Calculated properties

1. Si in Fd-3m, interstitial N at the 90° Shockley partial, Burgers vector 1/6⟨112⟩, line along ⟨110⟩, glide plane (111), core structure: glide set, with the single-period reconstruction, one defect per 15.4 Å of line: HSE06 on r²SCAN geometries (remark: the same calculation in r2SCAN missed its lab check) defect–dislocation binding energy at E<sub>F</sub> = E<sub>V</sub> + 0.1 eV, positive for attraction 1.90 eV, defect–dislocation binding energy at E<sub>F</sub> = E<sub>V</sub> + 0.98 eV, positive for attraction 2.47 eV